Simulation summary

cubic CoCuMo$_{6}$ (space group Pm$\bar{3}$, No. 200) by GGA-PBEsol → mass density 10.20 g/cc, average nearest-neighbour interatomic distance 2.478 Å, cell parameter a 4.844 Å, avg. NN distance at the Co site (12 neighbors) 2.703 Å
orthorhombic Ga$_{5}$Hf (space group Cmmm, No. 65) by GGA-PBEsol → lowest zone-center optical phonon frequency (negative if imaginary) 51.61 cm-1